We ran r2SCAN on a V_S^{×} center in La2NiSe2S2 (I4/mmm, no. 139) and found that its E_f(V_X) for the most electronegative element X is 2.07 eV and its net moment change per monovacancy (ΔM_vac) is 0.00 μ_B.